| crystal | space group | functional | remark | result |
|---|---|---|---|---|
| Pt2B(0001)/Si(111) contact | - | r²SCAN+rVV10 with HSE06 band edges | this method failed a lab check: a barrier's change between two metals on one substrate | Schottky barrier to the conduction band 0.925 eV; Schottky barrier to the valence band 0.191 eV |
| bilayer with ZrSSe on top of PtTeSe | - | HSE06 with r²SCAN's spin-orbit shift | - | computed energy gap of PtTeSe 1.13 eV; computed energy gap of ZrSSe 1.38 eV |
| R-3m BaNiF6(10-10) on P21/c LaVO4(001) | - | r²SCAN+rVV10 with HSE06 band edges | - | E_v(BaNiF6) - E_v(LaVO4) -2.28 eV; E_c(BaNiF6) - E_c(LaVO4) -3.42 eV |
| TiO2(100) (P42/mnm) on top of CrSBr(001), lattice match 2 | - | r²SCAN+rVV10 | - | work of separation 0.251 J m-2; shortest nearest-neighbor distance across the interface 3.12 Å; interfacial dipole 0.398 eV |
| Ti6Sn2O | P-3m1 | r2SCAN | - | rigidity modulus 34 GPa; elastic modulus 95 GPa |
| Sr2SiB2O7 | P-421m | r2SCAN | - | rigidity modulus 85 GPa; elastic modulus 213 GPa |
| Fm-3m LiI(100) on Fm-3m CsF(100), fit 2 | - | r²SCAN+rVV10 | - | work of separation 0.302 J m-2; shortest nearest-neighbor distance across the interface 1.73 Å; interfacial dipole 1.11 eV |
| hexagonal Ho3Pt2Al4 | P-6 | PBEsol | - | atomic volume 19 A^3/atom |
| TiC(100) on top of FeSi(100) | - | r²SCAN+rVV10 | - | shortest nearest-neighbor distance across the interface 1.89 Å; interfacial dipole 0.00492 eV |
| K2S(110) on top of rhombohedral Al2O3(01-12) | - | r²SCAN+rVV10 | - | work of separation 0.644 J m-2; shortest nearest-neighbor distance across the interface 2.40 Å; interfacial dipole -1.90 eV |
| Fm-3m Al(100) on Fm-3m ZrB12(100), fit 2 | - | r²SCAN+rVV10 | - | work of separation 2.69 J m-2; shortest nearest-neighbor distance across the interface 2.10 Å; Φ(Al) − Φ(ZrB12) -0.352 eV |
| Zr(0001)/1L-ZrNCl contact | - | r²SCAN+rVV10 | the sheet didn't stay whole | ideal work of separation (unrelaxed) 1.30 J m-2; interlayer distance 2.48 Å; WF of the contact 4.39 eV; vacuum level change (sheet-covered minus bare surface) 0.00464 eV |